Computed values

formula  space group  method  largest atomic magnetic moment [Bohr magnetons]  volume magnetization μ_0M [T]  absolute value of the spin polarization at E_F [%]  energy gain of the FM state over the most stable alternative spin configuration [meV per magnetic atom]
CrTiSi  P-62m  r²SCAN  1.73  0.36  60  65